Calculated properties

Ti3Ir2Pt intermetallic (P4/mmm, no. 123), (110) surface, 8.1 Å thick film by r2SCAN+SOC => work function 4.3 eV
copper silicide (Cu2Si) (P-62m, no. 189), (10-10) surface, 15.9 Å thick film by HSE06 => computed band gap 0.0 eV
copper tin chloride (Cu2SnCl6), substitutional gold impurity at the copper site (Au_Cu) in a sheet, 1 of 8 replaced by HSE12s => ionization potential 7.4 eV
GeSi7 (P-4m2, no. 115), substitutional cobalt impurity at the silicon site (Co_Si) (site 3 of 4), 1 of 28 replaced by revTPSS => net spin moment of the cell 0.999 μB, largest spin moment on one atom 0.673 μB
CaV2Ga4 (I4/mmm), (101) surface, 12.1 Å film by PBEsol => density of states within about 0.2 eV of the Fermi level 0.666 states/eV per atom
Ta2CoSi2 (C2/m), (100) surface, 8.4 Å film by PBEsol => density of states within about 0.2 eV of the Fermi level 0.629 states/eV per atom
AuCuSn2 intermetallic (P-1, no. 2), substitutional platinum impurity at the gold site (Pt_Au) (site 1 of 2), 1 of 6 replaced by N12 => density of states within about 0.4 eV of the Fermi level 0.345 states/eV per atom
MnFeCo4Ni4 (Pmm2) by PBEsol (remark: doubtful) => Poisson's ratio (Hill average) 0.263, longitudinal speed of sound in a polycrystal 6.489 km/s, transverse speed of sound in a polycrystal 3.682 km/s, elastic Debye temperature 557.9 K
indium sulfide (In2S) (P2_1/m, no. 11) by PBEsol => volume 24 Å³/atom
Mg2Pt3Al (Cmmm), (010) surface, 18.5 Å film by LDA (remark: doubtful: it includes the strain energy of another functional's geometry) => surface energy 2.0 J/m2
niobium silicide (NbSi) (P2_13, no. 198), (001) surface, 10.0 Å thick film by vdW-DF-cx => computed band gap 0.0 eV
Y4Co4Ga intermetallic (C2/m, no. 12), neutral vacant yttrium site (Va_Y) (14-fold site), 27 atoms per supercell, pure elements as reference by HSE06 (remark: doubtful: it includes the strain energy of another functional's geometry) => formation energy -3.5 eV
zirconium tantalum carbide (ZrTaC2) (R-3m, no. 166), substitutional hafnium impurity at the zirconium site (Hf_Zr), 1 of 8 replaced by PBEsol => density of states within about 0.4 eV of the Fermi level 0.266 states/eV per atom
Ga5Al2As5Sb2 (P1, no. 1), substitutional tin impurity at the gallium site (Sn_Ga) (site 1 of 5), 1 of 10 replaced by HSE06 (remark: doubtful: it includes the strain energy of another functional's geometry) => substitution energy 1.7 eV
yttrium scandium sulfide (Y4ScS4) (I4/m, no. 87), (100) surface, 8.4 Å thick film by PBEsol => density of states within about 0.2 eV of the Fermi level 0.536 states/eV per atom
silver zinc aluminum telluride (Ag2ZnAlTe4) (C2, no. 5) by rMS-RPBEl => computed band gap 0.0 eV
magnesium iridium gallium boride (Mg2Ir5GaB2) (P4/mbm, no. 127), substitutional cobalt impurity at the iridium site (Co_Ir) (4-fold site), 1 of 20 replaced by PBEsol (remark: doubtful) => density of states within about 0.4 eV of the Fermi level 0.333 states/eV per atom
Sc4AgZn2Al intermetallic (R-3m, no. 166), (10-10) surface, 6.8 Å thick film by PET-MAD-S 1.6 (machine-learned potential) => surface energy 1.5 J/m2
Cu2CdGeSe2Te2 (C2, no. 5), substitutional silicon impurity at the germanium site (Si_Ge), 1 of 4 replaced by HSE06 (remark: doubtful: it includes the strain energy of another functional's geometry) => substitution energy -0.3 eV
Ca2MgCu4 intermetallic (I4/mcm, no. 140) by WC => computed band gap 0.0 eV
Hf3Mn2Ir intermetallic (P4/mmm, no. 123), substitutional nickel impurity at the manganese site (Ni_Mn), 1 of 8 replaced by r2SCAN => density of states within about 0.4 eV of the Fermi level 0.649 states/eV per atom, net spin moment of the cell 0.000 μB, largest spin moment on one atom 0.000 μB
magnesium boride (Mg2B) (P-3m1, no. 164), (11-20) surface, 9.4 Å thick film by MGGAC => work function 3.8 eV
WPd12 intermetallic (Im-3, no. 204), (001) surface, 3.7 Å thick film by PET-MAD-S 1.6 (machine-learned potential) => surface energy 2.0 J/m2
Ca2Mg3Zn intermetallic (P6_3/mmc, no. 194) by SG4 => density of states within about 0.4 eV of the Fermi level 0.592 states/eV per atom